First-principles data

compound & case & functional & remark & Gibbs free energy of reaction at 25 °C with each gas at 1 bar [eV] & Gibbs free energy of reaction at 400 °C with each gas at 1 bar [eV] & Gibbs free energy of reaction at 900 °C with each gas at 1 bar [eV] \\
\hline
SrTiO$_{3}$ (amorphous) & reaction Sr-O + HF → Sr-F + H-O of one molecule with one Sr-O bond, at one 2.59 Å bond picked as typical, with the attacked Sr bonded to 7 O, and the leaving O to 1 Ti and 3 Sr at angles of 106°, 110° and 118° to the bond & r2SCAN+rVV10 & this method missed its lab check on reaction energies; a learned potential made the glass; other bonds change too; the search is unsure in glasses with a metal; the molecule falls apart with no barrier; the attacked bond doesn't fully break & -0.40 & 0.16 & 0.89 \\
a-SiCN:H (21 at.% H, Si$_{46}$N$_{32}$C$_{26}$H$_{28}$) & reaction Si-N + H2 → Si-H + H-N of one molecule with one Si-N bond, at one 1.84 Å bond picked for a low product, with the attacked Si bonded to 1 N and 3 C, and the leaving N to 3 Si at angles of 84° and 132° to the bond & r2SCAN+rVV10 & this method missed its lab check on reaction energies; the glass is a bond-switching model; this glass's gap and easiest reactions may be those of defects & -0.30 & 0.19 & 0.86 \\
BPSG oxide with atomic ratios B/Si = 3/14 and P/Si = 2/14 (simulation cell Si$_{28}$B$_{6}$P$_{4}$O$_{75}$) & reaction P=O + H2 → P(H)-OH of one molecule with one P=O bond, at one 1.45 Å bond picked as typical, with the attacked P bonded to O at 1.45, O at 1.57, O at 1.57 and O at 1.58 Å, and the double bond's O to 1 P & r2SCAN+rVV10 & this method missed its lab check on reaction energies; the glass is a bond-switching model & 1.30 & 1.81 & 2.49 \\
As$_{2}$Se$_{3}$ (amorphous) & reaction As-Se + H2 → As-H + H-Se of one molecule with one As-Se bond, at one 2.44 Å bond picked for a low transition state, with the attacked As bonded to 3 Se, and the leaving Se to 2 As at an angle of 84° to the bond & r2SCAN+rVV10 & this method missed its lab check on reaction energies; a learned potential made the glass & 0.70 & 1.14 & 1.73 \\
porous organosilicate glass (SiCOH) with two methyl groups to three Si (modelled as Si27C18O45H54) & reaction Si-O + H2S → Si-SH + H-O of one molecule with one Si-O bond, at one 1.63 Å bond picked for a low transition state, with the attacked Si bonded to 3 O and 1 C, and the leaving O to 2 Si at an angle of 144° to the bond & r2SCAN+rVV10 & this method missed its lab check on reaction energies; the glass is a bond-switching model & 0.91 & 1.49 & 2.21 \\